Simulation summary

Ti$_4$MoWCr$_6$ (space group I4/mmm) was studied in rev-vdW-DF2 (remark: doubtful: it includes the strain energy of another functional's geometry), where its energy of mixing from Ti2WCr3 and Ti2MoCr3 in the P4/mmm structure equals -7.753 meV/atom.